With r2SCAN, we obtain for tetragonal BiCsNa₂Se₄ (space group I4̄2m, tetragonal) an elastic modulus C33 of 20.12 GPa, an elastic modulus C44 of 6.33 GPa, a ν_VRH of 0.312, an isotropic aggregate V_P of 2.591 km s⁻¹, a polycrystalline shear wave velocity of 1.353 km s⁻¹ and a Debye temperature derived from elastic moduli of 138.0 K.

With r2SCAN, we obtain for Cd4STe3 (space group R3m) an elastic modulus C33 of 73.40 GPa, an elastic modulus C44 of 12.34 GPa, a ν_VRH of 0.351, an isotropic aggregate V_P of 3.391 km s⁻¹, a polycrystalline shear wave velocity of 1.626 km s⁻¹ and a Debye temperature derived from elastic moduli of 170.3 K.

With PBEsol, we obtain for tetragonal RuSi₂V₅ (space group P4̄m2, tetragonal) an elastic modulus C33 of 469.1 GPa, an elastic modulus C44 of 127.0 GPa, a ν_VRH of 0.251, an isotropic aggregate V_P of 7.788 km s⁻¹, a polycrystalline shear wave velocity of 4.488 km s⁻¹ and a Debye temperature derived from elastic moduli of 639.4 K.

Calculations on trigonal N₂Pb₂Sr (space group P3̄m1, trigonal) with PBEsol yield an elastic modulus C33 of 47.31 GPa, an elastic modulus C44 of 18.77 GPa, a ν_VRH of 0.239, an isotropic aggregate V_P of 3.118 km s⁻¹, a polycrystalline shear wave velocity of 1.827 km s⁻¹ and a Debye temperature derived from elastic moduli of 221.7 K.

With r2SCAN+D3(BJ), we obtain for rhombohedral Bi₂S₄Sr (space group R3̄m, rhombohedral) (lattice fixed to that of CaBi₂S₄) an elastic modulus C33 of 65.69 GPa, an elastic modulus C44 of 32.18 GPa and a ν_VRH of 0.274.

With B3LYP, we obtain for Ca2BO3F (space group R-3c) an elastic modulus C33 of 73.97 GPa, an elastic modulus C44 of 2.95 GPa and a ν_VRH of 0.417.

Calculations on Mo2Zr2S5Te3 (space group P3m1) with r2SCAN+rVV10 yield an elastic modulus C33 of 46.93 GPa, an elastic modulus C44 of 9.55 GPa and a ν_VRH of 0.328.

Calculations on trigonal BiBr₆CsGe (space group P312, trigonal) with PBEsol yield an elastic modulus C33 of 10.63 GPa, an elastic modulus C44 of 4.82 GPa, a ν_VRH of 0.357, an isotropic aggregate V_P of 1.991 km s⁻¹, a polycrystalline shear wave velocity of 0.939 km s⁻¹ and a Debye temperature derived from elastic moduli of 91.48 K.

With r2SCAN, we obtain for tetragonal CoCu₂PtSn₂Zr₂ (space group P4̄m2, tetragonal) an elastic modulus C33 of 181.4 GPa, an elastic modulus C44 of 63.76 GPa, a ν_VRH of 0.380, an isotropic aggregate V_P of 4.566 km s⁻¹, a polycrystalline shear wave velocity of 2.007 km s⁻¹ and a Debye temperature derived from elastic moduli of 265.0 K.

With r2SCAN, we obtain for tetragonal C₃Mn₅ (space group I4/mcm, tetragonal) (remark: doubtful: a missing or small moment may come from starting with too little spin, or none) an elastic modulus C33 of 526.1 GPa and an elastic modulus C44 of 99.17 GPa.

Calculations on Ta4Ag (space group I4/m) with PBEsol yield an elastic modulus C33 of 250.4 GPa, an elastic modulus C44 of 77.33 GPa, a ν_VRH of 0.357, an isotropic aggregate V_P of 4.137 km s⁻¹, a polycrystalline shear wave velocity of 1.949 km s⁻¹ and a Debye temperature derived from elastic moduli of 250.9 K.

With LDA, we obtain for MgSc2SiO6 (space group R-3) an elastic modulus C33 of 259.8 GPa, an elastic modulus C44 of 82.80 GPa, a ν_VRH of 0.252, an isotropic aggregate V_P of 8.352 km s⁻¹, a polycrystalline shear wave velocity of 4.809 km s⁻¹ and a Debye temperature derived from elastic moduli of 749.5 K.

With HSE06, we obtain for Sc2OsPd (space group P4/mmm) (on the lattice of Sc2OsNi) an elastic modulus C33 of 298.4 GPa, an elastic modulus C44 of 72.94 GPa, a ν_VRH of 0.301, an isotropic aggregate V_P of 5.451 km s⁻¹, a polycrystalline shear wave velocity of 2.908 km s⁻¹ and a Debye temperature derived from elastic moduli of 382.9 K.

Calculations on rhombohedral CIN (space group R3m, rhombohedral) with HSE06+D3 yield an elastic modulus C33 of 80.75 GPa, an elastic modulus C44 of 1.48 GPa and a ν_VRH of 0.258.

Calculations on Ti4CoZn3 (space group P4/mmm) with PBEsol yield an elastic modulus C33 of 148.2 GPa, an elastic modulus C44 of 31.61 GPa, a ν_VRH of 0.391, an isotropic aggregate V_P of 5.323 km s⁻¹, a polycrystalline shear wave velocity of 2.255 km s⁻¹ and a Debye temperature derived from elastic moduli of 312.6 K.

Calculations on tetragonal CaH₄K₂ (space group I4/mmm, tetragonal) with PBEsol yield an elastic modulus C33 of 43.16 GPa, an elastic modulus C44 of 12.91 GPa, a ν_VRH of 0.217, an isotropic aggregate V_P of 5.176 km s⁻¹, a polycrystalline shear wave velocity of 3.112 km s⁻¹ and a Debye temperature derived from elastic moduli of 384.8 K.